{"compound": "Sr2MgOsO6", "space_group": "Fm-3m", "method": "GGA-PBEsol", "lattice parameter a [Å]": 7.864, "calculated density [g/cm³]": 6.633, "average nearest-neighbour interatomic distance [Å]": 2.100, "minimum first-shell distance around Mg [Å]": 2.015, "longest Mg bond length in the first coordination shell [Å]": 2.015}